{"compound": "Si hopping along Si¹⁺-O-Si³⁺ at a Si(110)/SiO2 interface, model C (across 29: Si-O-Si 144°) at +3.2% strain", "method": "DFT-HSE06", "defect formation energy E_form, taking the atom in crystalline silicon as the reference [eV]": 2.29, "energy after the jump minus energy before [eV]": 0.870, "migration barrier E_m [eV]": 2.24}